r2SCAN run on MgSO4 (magnesium sulfate) [Pmn2_1] finished: hole mass (along a) = 2.9 m_e, hole mass (along b) = 2.9 m_e, hole mass (along c) = 8.5 m_e
r2SCAN run on As3CaF15 [P2_12_12_1] finished: hole mass (along a) = 31 m_e, hole mass (along c) = 50 m_e
r2SCAN+rVV10 run on CaI2·2H2O [C2/m] finished: hole mass (at 17° from a) = 0.50 m_e, hole mass (at 17° from the normal to the ab plane) = 1.4 m_e, hole mass (along b) = 17 m_e
r2SCAN run on Ag4F7Rh [C2/m] finished: hole mass (along b) = 2.3 m_e, hole mass (at 22° from [101]) = 7.1 m_e, hole mass (at 30° from [10−1]) = 9.7 m_e
r2SCAN+rVV10 run on Cu2HfSe3 [P2_1/m] finished: hole mass (along b) = 0.30 m_e, hole mass (at 2° from a) = 32 m_e, hole mass (at 2° from the normal to the ab plane) = 37 m_e
r2SCAN+rVV10 run on AuBiS2 [Cm] finished: hole mass (at 6° from the normal to the bc plane) = 0.33 m_e, hole mass (along b) = 0.89 m_e, hole mass (at 6° from c) = 1.5 m_e
r2SCAN run on monoclinic yttrium oxide finished: hole mass (along b) = 2.4 m_e, hole mass (at 17° from the normal to the bc plane) = 2.8 m_e, hole mass (at 17° from c) = 5.9 m_e
r2SCAN+U+rVV10 run on Br6MnTl [C2/m] finished: hole mass (along [101]) = 0.80 m_e, hole mass (along [10−1]) = 19 m_e, hole mass (along b) = 23 m_e
r2SCAN+rVV10 run on Ba5Sb2 [C2/c] finished: hole mass (at 4° from [101]) = 1.0 m_e, hole mass (along b) = 1.5 m_e, hole mass (at 24° from c) = 1.8 m_e
r2SCAN run on BaGeO4Pb [P2_12_12_1] finished: hole mass (along b) = 1.5 m_e, hole mass (along c) = 3.2 m_e, hole mass (along a) = 6.0 m_e
r2SCAN+rVV10 run on C14H13BN6ORuS [P-1] finished: hole mass (at 18° from [1−10]) = 23 m_e
r2SCAN+rVV10 run on C16H11Cl4CsO6 [P-1] finished: hole mass (along a) = 2.1 m_e, hole mass (at 14° from the normal to the ac plane) = 48 m_e
r2SCAN+rVV10 run on CsICl2 (cesium dichloroiodide) [R-3m] finished: hole mass (in the ab plane) = 2.2 m_e, hole mass (along c) = 0.94 m_e
r2SCAN run on CdTiO3 (cadmium titanate) [Pna2_1] finished: hole mass (along b) = 1.8 m_e, hole mass (along a) = 3.0 m_e, hole mass (along c) = 4.3 m_e
r2SCAN+rVV10 run on CoTaTe2 [P3m1] finished: hole mass (in the ab plane) = 2.0 m_e, hole mass (along c) = 0.81 m_e
r2SCAN+rVV10 run on C12H8BrClN2O4 [P-1] finished: hole mass (at 10° from [10−1]) = 3.9 m_e, hole mass (at 13° from the normal to the ac plane) = 6.4 m_e, hole mass (at 16° from [101]) = 42 m_e
r2SCAN+rVV10 run on Ga2Mg2S3Te2 [P-3m1] finished: hole mass (in the ab plane) = 0.47 m_e, hole mass (along c) = 7.2 m_e
r2SCAN+rVV10 run on Co(C2H8N2)(C2O4) [P-1] finished: hole mass (at 4° from [1−11]) = 19 m_e, hole mass (at 24° from [111]) = 40 m_e
r2SCAN+U run on CsBa2UO5 [Immm] finished: hole mass (along b) = 40 m_e
r2SCAN run on O4PaV [Cmmm] finished: hole mass (along c) = 2.1 m_e, hole mass (along b) = 3.6 m_e, hole mass (along a) = 6.6 m_e
r2SCAN+U run on MgNiO6Si2 [C2/c] finished: hole mass (along a) = 4.1 m_e, hole mass (normal to the ab plane) = 16 m_e, hole mass (along b) = 20 m_e
r2SCAN run on I3Na7O2 [I4/mmm] finished: hole mass (in the ab plane) = 4.7 m_e, hole mass (along c) = 34 m_e
r2SCAN run on Na3Np4O12 [C2/c] finished: hole mass (along b) = 9.9 m_e, hole mass (at 8° from a) = 49 m_e
r2SCAN+rVV10 run on Br2Cs3I3Na2 [I4/mmm] finished: hole mass (in the ab plane) = 1.7 m_e